Computed values

* nitrogen vacancy near the interface of (11̄00)-oriented GaN with SiO₂, z = 0.5 Å into GaN, with z = 0 at interface 1, site surrounded by 3 Ga and 1 Si nearest neighbours: DFT-HSE06 (remark: one site in one model; the defect moves or rebonds away from this site; includes a wider rearrangement of the stack; this method missed its lab check) trap energy E_T − E_V for the +3/+1 transition, with respect to the GaN valence band 1.71 eV, E_c − E(+3/+1), GaN 1.50 eV, defect level (+3/+1) above E_V of a-SiO₂ 2.60 eV, trap depth below the conduction band of amorphous SiO₂, +3/+1 transition 4.87 eV
* N vacancy with added H near the interface of Si₃N₄ on the polar faces of GaN, 6.0 Å from the Si₃N₄/N-face GaN(0001̄) interface (interface 2), on the GaN side: DFT-r2SCAN (remark: one site in one model; a metastable level in HSE06; the same calculation in HSE06 missed its lab check) trap energy E_T − E_V for the +1/0 transition, with respect to the GaN valence band 1.41 eV